DFT results

compound, space group, system, functional, remark, result
AlMe3 adsorbed on a free monolayer of WS2, -, "coverage 0.72 per nm², intact", r2SCAN+rVV10, -, net Bader charge on the adsorbate 0.01 e; vacuum level shift on adsorption 0.22 eV
one additional C atom incorporated in an amorphous TiSi matrix, -, "in one cell, at the highest saddle of the easiest endless path, with nearby atoms Si 1.87, Si 1.93, Ti 2.01, Ti 2.05, Ti 2.39 Å away, without zero-point energy", PBEsol on rescaled r2SCAN geometries, not checked against measurements; for H in metallic glasses such barriers are mostly above the measured ones; a learned potential made the glass, "activation energy of permeation (per atom, from diamond) 1.34 eV; activation energy of diffusion 2.28 eV"
"(Li, Sc)-codoped w-ZnO with Li on 4.17% and Sc on 4.17% of cation sites", -, "stress-free, one quasi-random Zn44Li2Sc2O48 cell", r2SCAN+rVV10, -, mean Born effective charge of Zn (perpendicular to c) 2.07 e; mean Born effective charge of Zn (along c) 2.12 e; mean Born effective charge of Li (perpendicular to c) 1.04 e; mean Born effective charge of Li (along c) 1.08 e; mean Born effective charge of Sc (perpendicular to c) 3.16 e; mean Born effective charge of Sc (along c) 3.36 e
amorphous In-Ga-Zn-O (In:Ga:Zn = 3:1:2), -, "In atom (bonded to 6 O at 2.14 to 2.31 Å), defect-free, quenched sample 1", r2SCAN meta-GGA, "such values missed their lab check, which had only other elements; a learned potential made the glass", quadrupole coupling C_Q of ¹¹⁵In 141 MHz; field-gradient asymmetry η 0.37
cobalt monosilicide (CoSi), No. 198, "unsupported 1.1-nm-thick nanosheet with (100) faces, made, 20 atomic layers, both faces Co/Si-terminated and cut 0.87 Å above the next Co/Si layer, 300 K, current along the more conductive in-plane <100> axis, by projection on atomic spheres", r2SCAN meta-GGA, "magnetic here, unlike the bulk, perhaps spuriously; functionals differ widely on its moments", "share of the ballistic conductance (layer 1 from the top, Co) 6.8 %; share of the ballistic conductance (layer 2 from the top, Si) 1.2 %; share of the ballistic conductance (layer 3 from the top, Si) 1.7 %; share of the ballistic conductance (layer 4 from the top, Co) 12.9 %; share of the ballistic conductance (layer 5 from the top, Co) 6.1 %; share of the ballistic conductance (layer 6 from the top, Si) 0.4 %"
amorphous Al₂O₃ with 7.2 OH/nm², -, "tricarbonyl(cycloheptatriene)molybdenum adsorbed on a full inhibitor layer of butylphosphonic acid (bound by BuPO3H2 + OH* → PC4H10O3* + H2O; 5.4 per nm²), 1.11 nm² cell", r2SCAN+rVV10, one patch of a glass that a learned potential made; the reference layer relaxed to a lower form; the slab has a lower form, shortest distance from the molecule's H to an inhibitor's H 2.24 Å; height of the precursor's Mo above the undisturbed layer's top heavy atom 0.7 Å; net Bader charge of the adsorbed molecule -0.01 e
"a-Si:H (10% H, H₁₂Si₁₀₈ cell)", -, "one CO molecule, at one cell's bottleneck, in a ring of 11 Si atoms, centred 1.27 Å from the nearest atom of the undisturbed glass, closest contact C to H 2.22 Å", r2SCAN on r2SCAN+rVV10 geometries, "not checked against measurements; a learned potential made the glass; for the intact gas, which may also react with the glass; the gas is partly an ion, which semilocal DFT favours", "barrier to permeation (highest point of the easiest path through the glass, relative to the free gas) 2.46 eV; barrier to diffusion (highest point of the easiest path through the glass, relative to the lowest site) 1.96 eV"
amorphous form of InGaZnO₄, -, "O atom (bonded to 2 In and 1 Ga; to 3 In and 1 Ga without the defect; 2.68 Å from the defect) at interstitial H (charge -1; as H on metal; nearest metals In at 1.8 Å, In at 1.9 Å, Ga at 3.1 Å, Ga at 3.2 Å and Zn at 3.4 Å)", r2SCAN meta-GGA, such values missed their lab check; a learned potential made the glass; usually not the lowest form at this charge; includes a lasting rearrangement of the glass, quadrupole coupling C_Q of ¹⁷O 5.14 MHz; field-gradient asymmetry η 0.57